DFT results

Compound & Case & Functional & on-site magnetic moment of the solute [μB] & Difference in total spin moment between the defective and perfect supercells, M(defect) − M(perfect) [μB] \\
\hline
hcp Co & copper–vacancy pair, in the lowest form on its migration path & RPBE & 0.1 & -2.7 \\